Q: What does PBEsol give for orthorhombic strontium lead tin oxide SrPbSn2O6 (space group Pmm2, #25) (remark: without LO-TO splitting)?
A: The ω_max(Γ) is 735 cm-1.

Task: estimate the PBEsol result for TaVNb2O10 (space group Cm).
Answer: formation enthalpy -2.6 eV per atom

Task: estimate the PBE result for MgCu2 (space group Fd-3m) (at 10 GPa).
Answer: N(E) within ~0.2 eV of EF 0.409 states/eV per atom

Task: estimate the revPBE result for ZrMoO5 (space group Pm) (-0.5% biaxial strain in the (010) plane) (remark: doubtful: the k-points may have missed a band edge, or a crossing of bands).
Answer: electron effective mass m* 0.81 mₑ

Task: estimate the PBEsol result for rhombohedral lithium gold copper antimonide Li4AuCuSb2 (space group R3m, #160) (+1% biaxial strain parallel to (0001)).
Answer: strain energy Es 1.461 meV/atom and average of the two in-plane principal stresses (tension taken as positive) 1.432 GPa

Task: estimate the PBEsol result for rhombohedral zirconium titanium nitride ZrTi3N4 (space group R-3m, #166) (-0.8% biaxial strain parallel to (0001)).
Answer: N(E) within ~0.2 eV of EF 0.384 states/eV per atom, strain energy Es 2.189 meV/atom and average of the two in-plane principal stresses (tension taken as positive) -4.212 GPa

Q: What does AM05 give for monoclinic lithium iron cobalt oxide Li2FeCoO4 (space group C2/m, #12)?
A: The magnetic moment is 0.6 Bohr magnetons per atom.

Task: estimate the PBE+D3(BJ) result for WSeTe (space group Pm) (-1% biaxial strain in the (001) plane).
Answer: lattice parameter a 6.034 angstrom, length of lattice vector b 3.335 angstrom, unit-cell edge length c 13.59 angstrom, theoretical density 9.523 g/cm^3, mean nearest-neighbor separation 2.629 angstrom and shortest Te–neighbor distance in the first coordination shell 2.701 angstrom

Task: estimate the vdW-DF result for trigonal CdZnSSe (space group P3m1, #156).
Answer: lowest ω_opt(Γ) (< 0 if imaginary) 30.73 cm-1

Task: estimate the HSE06@PBE result for monoclinic magnesium cadmium zinc sulfide Mg2CdZnS4 (space group Cm, #8).
Answer: calculated band-gap energy 3.2 eV

Task: estimate the GFN1-xTB (tight binding) result for orthorhombic molybdenum tungsten sulfide Mo3WS8 (space group Imm2, #44) (remark: doubtful: it relaxed to a cell whose proportions differ from the given one's by over 8%; without LO-TO splitting).
Answer: ω_max(Γ) 429 cm-1

Task: estimate the PBEsol result for hexagonal La-Ga compound LaGa2 (space group P6/mmm, #191) (remark: without LO-TO splitting).
Answer: ω_max(Γ) 247 cm-1